DFT results

- Cu3Al2 in C2/m, monoclinic, (001)-oriented surface, 4.2 Å slab: DFT-PBE (remark: doubtful: it includes the strain energy of another functional's geometry) surface energy σ 1.4 J m⁻²
- CoNiGeSi in Pmc2_1, orthorhombic, (010)-oriented surface, 11.5 Å slab: DFT-PBE (remark: doubtful: it includes the strain energy of another functional's geometry) surface energy σ 2.2 J m⁻²
- TiTaC2 in R-3m, rhombohedral, (11-20)-oriented surface, 7.7 Å slab: DFT-PBE (remark: doubtful: it includes the strain energy of another functional's geometry) surface energy σ 3.6 J m⁻²
- Fe2Ni in P-3m1, trigonal, (0001)-oriented surface, 9.8 Å slab: MACE-MPA-0 (machine-learned potential) surface energy σ 2.6 J m⁻²
- Ti2CN in P4/mmm, tetragonal, (110)-oriented surface, 10.7 Å slab: SevenNet-0 (machine-learned potential) surface energy σ 1.7 J m⁻²
- zinc-blende AlP in F-43m, cubic, (110)-oriented surface, 7.8 Å slab: DFT (r2SCAN) (remark: doubtful: it includes the strain energy of another functional's geometry) surface energy σ 1.0 J m⁻²
- PdNi3 in Pmmm, orthorhombic, (110)-oriented surface, 6.2 Å slab: MEAM (force field) surface energy σ 1.5 J m⁻²
- NbC in F-43m, cubic, (110)-oriented surface, 6.8 Å slab: PET-OMat-S (machine-learned potential) surface energy σ 1.8 J m⁻² [experimental value: NbC (Fm-3m): mean surface energy = 2.35 J/m²]
- Mg2PCl in P-6m2, hexagonal, (11-20)-oriented surface, 13.4 Å slab: DFT-PBEsol surface energy σ 0.3 J m⁻²
- ZrN in P6_3/mmc, hexagonal, (10-10)-oriented surface, 5.5 Å slab: rVV10 (remark: doubtful: it includes the strain energy of another functional's geometry) surface energy σ 2.2 J m⁻²
- wurtzite BeSe in P63mc, (11-20) surface, 3.7 Å film: DFT-PBE surface energy σ 0.3 J m⁻²
- Zr2Au in I4/mmm, tetragonal, (100)-oriented surface, 6.6 Å slab: PET-OMAD-S (machine-learned potential) surface energy σ 1.8 J m⁻²
- Fe2CoNi in P4/mmm, tetragonal, (110)-oriented surface, 5.1 Å slab: vdW-DF-C09 (remark: doubtful: it includes the strain energy of another functional's geometry) surface energy σ 3.3 J m⁻²
- TaNbN2 in Imm2, orthorhombic, (010)-oriented surface, 5.7 Å slab: PET-OMat-S (machine-learned potential) surface energy σ 2.9 J m⁻²
- TaNbP2 in Imm2, orthorhombic, (100)-oriented surface, 6.6 Å slab: DFT-PBEsol surface energy σ 3.0 J m⁻²
- wurtzite ZnO in P63mc, (10-10) surface, 8.5 Å film: DFT-PBE surface energy σ 0.8 J m⁻²